## Si(111) with every top Si atom bearing a single H, etch step (*Si)SiCl3 + HCl(g) → *SiH + SiCl4(g) (HCl breaking the last Si-Si back bond; once the site has reacted with 2 HCl), 1.15 nm² cell
ωB97M-V//r2SCAN+rVV10 results
remark: not checked against measurements
adsorption energy of the unreacted molecule (negative = exothermic): -0.18 eV
E_rxn at the best site found, isolated reactants to isolated products: -1.21 eV

## clean Si(001)-2×1 with its outermost two layers replaced by Ge, reaction SiH2Cl2(g) → SiHCl2* + H* (dissociative adsorption) at the two atoms of one dimer (bare Ge and bare Ge), 2.36 nm² cell
r2SCAN+rVV10 results
remark: not checked against measurements
precursor-state adsorption energy before reaction (negative = bound): -0.47 eV
reaction energy with the separated reactants as the zero of energy, to the product: -1.68 eV

## a-Si3N4 with coverages of 4.3 nm⁻² for F and 4.3 nm⁻² for NH, etch step (*N)2SiF2 + CF4(g) → (*N)SiF3 + *N(CF3) (CF4 breaking the Si-N back bond; once the site has reacted with 1 HF), at the Si that starts bonded to F at 1.58, F at 1.58, N at 1.72 and N at 1.74 Å, whose 1.72 Å bond breaks, 1.16 nm² cell
r2SCAN+rVV10 results
remark: not checked against measurements; one patch of a glass that a learned potential made; one site of one small amorphous model; the surface is metastable, as it has a lower form
adsorption energy of the pre-reaction complex (negative if exothermic): -0.33 eV

## OH-terminated α-cristobalite SiO2(101) with 4.9 OH nm⁻² as single silanols, reaction O-SiHMe2* + H → O-SiHMe(CH2)* + H2 (hydrogen abstraction by a radical; following O-H* + SiH2Me2 → O-SiHMe2* + H2; the grafted Si is bonded to one O of the surface), 1.63 nm² cell
HSE06-D3(BJ)//r2SCAN+rVV10 with a ωB97M-V cluster correction results
remark: not checked against measurements; no other adsorption site was searched
energy of adsorption of the unreacted species (exothermic taken as negative): -0.04 eV

## bare anatase TiO2(101), etch step PF3(g) → F (on 1 Ti) + PF2 (on 1 O and 1 Ti) (PF3 breaking its P-F bond), 1.16 nm² cell
r2SCAN+rVV10 results
remark: not checked against measurements
adsorption energy of the pre-reaction complex (negative if exothermic): -0.51 eV
product energy minus the sum of the isolated reactant energies: -1.25 eV

## clean Ge(001)-2×1, reaction Si2H6(g) → Si2H5* + H* (dissociative adsorption; Si2H5 goes to the Sn atom and H to the Ge atom) at neighbouring atoms of two dimers in one row (bare Ge and bare Sn), 2.56 nm² cell
r2SCAN+rVV10 results
remark: not checked against measurements
precursor-state adsorption energy before reaction (negative = bound): -0.53 eV
reaction energy with the separated reactants as the zero of energy, to the product: -1.13 eV

## fluorinated wurtzite ZnO(10-10), with 11.9 F per nm², ligand transfer F* + NbCl5 → Cl* + NbFCl4, which hands Cl to a top Zn atom (originally bonded to 4 F and 1 O), 1.34 nm² cell
RPBE//r2SCAN+rVV10 results
remark: not checked against measurements; a ligand has nearly transferred in the adsorbed state; the surface is metastable, as it has a lower form
adsorption energy of the unreacted molecule (negative = exothermic): 0.10 eV

## H-covered 4H-SiC(000-1) with bilayer steps, apart from the reacting sites, reaction SiCl3CH3(g) → SiCl2CH3* + Cl* (dissociative adsorption; SiCl2CH3 goes to the C atom and Cl to the Si atom) at an atom of a step's edge and the lower terrace's nearest (bare Si and bare C), 2.62 nm² cell
HSE06-D3(BJ)//r2SCAN+rVV10 results
remark: not checked against measurements
precursor-state adsorption energy before reaction (negative = bound): -0.79 eV
reaction energy with the separated reactants as the zero of energy, to the product: -1.56 eV

## hydroxylated monoclinic HfO2(001), with 7.6 bridging OH per nm², reaction O-H* + WF6 → O-WF5* + HF (first ligand exchange), 1.06 nm² cell
HSE06-D3(BJ)//r2SCAN+rVV10 results
remark: not checked against measurements
energy of adsorption of the unreacted species (exothermic taken as negative): -1.57 eV
E(separated products) − E(separated reactants) at the best site found: -1.42 eV

## a-Si2N2O slab carrying 1.7 NH2, 3.4 OH and 3.4 NH per nm² of surface, etch step (*NH)2(*O)Si(OH) + HF(g) → (*NH)(*O)SiF(OH) + *NH2 (HF breaking the Si-N back bond, with a neighbouring group of the surface as the proton's relay), at the Si that starts bonded to O at 1.62, O at 1.66, N at 1.70 and N at 1.73 Å, whose 1.70 Å bond breaks, 1.18 nm² cell
rev-vdW-DF2//r2SCAN+rVV10 results
remark: not checked against measurements; one patch of a glass that a learned potential made; one site of one small amorphous model; the surface is metastable, as it has a lower form
adsorption energy of the pre-reaction complex (negative if exothermic): -0.81 eV
reaction energy E_rxn of product formation at the best site located, referenced to infinitely separated reactants: -1.09 eV

## six-coordinate site of α-AlF3(01-12), ligand transfer F* + GeCl4 → Cl* + GeFCl3, which hands Cl to a top Al atom (originally bonded to 6 F), 1.92 nm² cell
r2SCAN+rVV10 results
remark: not checked against measurements
adsorption energy of the unreacted molecule (negative = exothermic): -0.73 eV
overall reaction energy, separated reactants to separated products: 0.43 eV
E(adsorbed products) − E(separated reactants): -0.95 eV
desorption energy of the product molecule: 1.38 eV

## adsorbate-free Ge(100) reconstructed p(2×2) with buckled dimers, reaction HfCl4 → HfCl3* + Cl* (dissociative adsorption), 1.28 nm² cell
HSE06-D3(BJ)//r2SCAN+rVV10 results
remark: not checked against measurements
precursor-state adsorption energy before reaction (negative = bound): -1.35 eV
reaction energy with the separated reactants as the zero of energy, to the product: -1.22 eV
E_rxn at the most stable site found (product vs. separated reactants): -1.28 eV